Computed values

At the DFT-HSE06 level, Cu2 Ge1 Mg1 Te4 (space group I-42m) shows a calculated smallest direct gap of 0.92 eV and a calculated band gap including spin-orbit coupling of 0.66 eV.
According to r2SCAN+rVV10, Hg1 Mg5 Sc6 (space group Cmmm) has a mass density of 3.63 g cm⁻³, a decomposition energy ΔEd (compound minus competing phases) of 16 meV atom⁻¹, a cohesive energy of 3.05 eV atom⁻¹ and a DOS(EF) of 0.91 per eV per atom.